According to PBEsol + SOC, YScPt2Ga2 [P-3m1] has a ħω_max of 33 meV. According to DFT (r2SCAN), DyPdIn [P-62m] has a ħω_max of 23 meV. At the PBEsol on HSE06 bands + SOC level, holes in MgZn3Se4 [P-43m] shows a ħω_max of 39 meV. At the PBEsol on HSE06 bands level, n-type carriers in wurtzite ZnS [P6_3mc] shows a ħω_max of 43 meV. According to DFT (r2SCAN), Sr3Pd7B2 [R-3m] has a ħω_max of 65 meV. According to DFT (r2SCAN), Sc6As5S [C2/m] has a ħω_max of 36 meV. At the PBEsol + SOC level, YTiPt6 [P4/mmm] shows a ħω_max of 30 meV. According to DFT (r2SCAN), HfRhIrZn [F-43m] has a ħω_max of 26 meV. According to PBEsol + SOC, Ca2Pt2Ga [C2/c] has a ħω_max of 30 meV. According to DFT (r2SCAN), VGaAl2 [I4/mmm] has a ħω_max of 54 meV. At the DFT (r2SCAN) level, Nb15Ru [Pm-3m] shows a ħω_max of 28 meV. At the DFT (r2SCAN) level, cubic SiP2 shows a ħω_max of 62 meV. At the DFT (r2SCAN) level, ErSi [Cmcm] shows a ħω_max of 44 meV. At the DFT (r2SCAN) level, Zr6CuBi2 [P-62m] shows a ħω_max of 31 meV. According to DFT (r2SCAN), LaOsSi3 [I4mm] has a ħω_max of 53 meV. According to PBEsol on HSE06 bands + SOC, n-type carriers in CdZnTe2 [P-4m2] has a ħω_max of 24 meV.